First-principles data

MS2 predicts that trigonal RbGaBiH [P3m1] has a mean atomic volume of 27.8 Å³ per atom.
PBEsol predicts that HgSnBi2 [Pm-3m] has a formation energy per atom of 0.06 eV per atom.
r2SCAN predicts that Ti5MoCo4 [P4/mmm] has an electronic density of states near the Fermi level (within about 0.2 eV) of 0.988 states/eV per atom.
CHGNet 0.3.0 (machine-learned potential) predicts that tetragonal Sc2VAsO8 [I-4] has an elastic stiffness coefficient c44 of 32.18 GPa, a ν_VRH of 0.361, an isotropic aggregate V_P of 6.961 km s⁻¹, a polycrystalline transverse sound velocity of 3.247 km s⁻¹ and an elastic Debye temperature θ_D of 493.5 K.
MACE-MPA-0 (machine-learned potential) gives rhombohedral YbBiO2 [R-3m] a mean atomic volume of 18.2 Å³ per atom.
HSE06 gives Sr3MoO6 [C2/m] (-0.75% uniaxial strain along [010]) a lattice parameter along the a axis of 10.08 angstrom, a b lattice parameter of 5.853 angstrom, a length of lattice vector c of 5.982 angstrom, a crystal density of 5.122 g/cm^3, an average distance from each atom to its closest neighbor of 2.085 angstrom and a shortest Mo–X distance (X in the first shell) of 1.912 angstrom.
LDA predicts that tetragonal CdPb4Se5 [I4/mmm] (ε_biax = +2% in the (110) plane, all other strains zero) has a computed minimum direct energy gap of 0.635 eV.
HSE06 predicts that monoclinic Na2AuGaF6 [C2/m] has a computed minimum direct energy gap of 4.724 eV.
HISS predicts that orthorhombic HfZrV6Ge4 [Amm2] (+2.4% (001) biaxial strain) has a computed E_gap of 0.00 eV.
r2SCAN gives monoclinic RbKLiAs [P21/m] a conduction-band effective mass of 0.20 m₀.
MACE-MPA-0 (machine-learned potential) gives orthorhombic PdRu5Ge3 [Amm2] a G_H of 52.70 GPa, a Young's modulus (Voigt–Reuss–Hill average) of 146.0 GPa, a ν_VRH of 0.385, an isotropic aggregate V_P of 5.222 km s⁻¹, a polycrystalline transverse sound velocity of 2.257 km s⁻¹ and an elastic Debye temperature θ_D of 309.2 K.
r2SCAN gives monoclinic BeCdHgSe3 [Cm] a directional harmonic mean hole mass ⟨1/m_h*⟩⁻¹ of 0.246 m₀, a G_H of 21.95 GPa, a Young's modulus (Voigt–Reuss–Hill average) of 58.49 GPa, a ν_VRH of 0.332 and an isotropic aggregate V_P of 3.727 km s⁻¹.